r2SCAN gives V3Mn2ReCo3Pt3 (P-1) (remark: doubtful) a Voigt-Reuss-Hill Poisson ratio ν_VRH of 0.255, an isotropic aggregate V_P of 5.097 km s⁻¹, a transverse sound velocity v_t of the polycrystalline aggregate of 2.925 km s⁻¹ and a Debye temperature (elastic) of 407.0 K.
r2SCAN gives Ir4Rh4Zn4AlIn3 (P-43m) a Voigt-Reuss-Hill Poisson ratio ν_VRH of 0.311, an isotropic aggregate V_P of 5.002 km s⁻¹, a transverse sound velocity v_t of the polycrystalline aggregate of 2.621 km s⁻¹ and a Debye temperature (elastic) of 356.9 K.
PBEsol gives L12 SnNi3 (Pm-3m) a Voigt-Reuss-Hill Poisson ratio ν_VRH of 0.298, an isotropic aggregate V_P of 5.586 km s⁻¹, a transverse sound velocity v_t of the polycrystalline aggregate of 2.998 km s⁻¹ and a Debye temperature (elastic) of 430.2 K.
r2SCAN predicts that IrPtCo6Ni2 (Pm) has a Voigt-Reuss-Hill Poisson ratio ν_VRH of 0.294, an isotropic aggregate V_P of 5.583 km s⁻¹, a transverse sound velocity v_t of the polycrystalline aggregate of 3.016 km s⁻¹ and a Debye temperature (elastic) of 439.8 K.
r2SCAN predicts that CoPtAl2 (P21) has a Voigt-Reuss-Hill Poisson ratio ν_VRH of 0.265, an isotropic aggregate V_P of 5.684 km s⁻¹, a transverse sound velocity v_t of the polycrystalline aggregate of 3.214 km s⁻¹ and a Debye temperature (elastic) of 447.4 K.
r2SCAN gives SrCaBi2O6 (R3) a Voigt-Reuss-Hill Poisson ratio ν_VRH of 0.316, an isotropic aggregate V_P of 5.055 km s⁻¹, a transverse sound velocity v_t of the polycrystalline aggregate of 2.624 km s⁻¹ and a Debye temperature (elastic) of 350.9 K.
PBEsol gives CaInF6 (Fm-3m) a Voigt-Reuss-Hill Poisson ratio ν_VRH of 0.381.
PBEsol predicts that Y6In2NO (Fm-3m) has a Voigt-Reuss-Hill Poisson ratio ν_VRH of 0.219.
HSE06 predicts that PbAlO3 (Pm-3m) has a Voigt-Reuss-Hill Poisson ratio ν_VRH of 0.299, an isotropic aggregate V_P of 5.867 km s⁻¹, a transverse sound velocity v_t of the polycrystalline aggregate of 3.139 km s⁻¹ and a Debye temperature (elastic) of 477.1 K.
PBEsol predicts that VCo3Se4 (P-43m) has a Voigt-Reuss-Hill Poisson ratio ν_VRH of 0.353.
PBEsol gives K2YO6I (Fm-3m) a Voigt-Reuss-Hill Poisson ratio ν_VRH of 0.241, an isotropic aggregate V_P of 6.984 km s⁻¹, a transverse sound velocity v_t of the polycrystalline aggregate of 4.078 km s⁻¹ and a Debye temperature (elastic) of 560.6 K.
PBEsol gives CaAsP (Pm) a Voigt-Reuss-Hill Poisson ratio ν_VRH of 0.283, an isotropic aggregate V_P of 4.725 km s⁻¹, a transverse sound velocity v_t of the polycrystalline aggregate of 2.599 km s⁻¹ and a Debye temperature (elastic) of 313.9 K.
PET-OMat-S (machine-learned potential) predicts that Y2Ir6B (Fm-3m) has a Voigt-Reuss-Hill Poisson ratio ν_VRH of 0.281, an isotropic aggregate V_P of 4.846 km s⁻¹, a transverse sound velocity v_t of the polycrystalline aggregate of 2.672 km s⁻¹ and a Debye temperature (elastic) of 354.9 K.
HSE06 gives SrPd4Ag (F-43m) a Voigt-Reuss-Hill Poisson ratio ν_VRH of 0.363.
r2SCAN predicts that Sc3MgO (Pm-3m) has a Voigt-Reuss-Hill Poisson ratio ν_VRH of 0.200, an isotropic aggregate V_P of 7.472 km s⁻¹, a transverse sound velocity v_t of the polycrystalline aggregate of 4.577 km s⁻¹ and a Debye temperature (elastic) of 574.3 K.
r2SCAN predicts that Mn2Fe4MgZnN2 (I4/mmm) has a Voigt-Reuss-Hill Poisson ratio ν_VRH of 0.328, an isotropic aggregate V_P of 6.231 km s⁻¹, a transverse sound velocity v_t of the polycrystalline aggregate of 3.153 km s⁻¹ and a Debye temperature (elastic) of 463.1 K.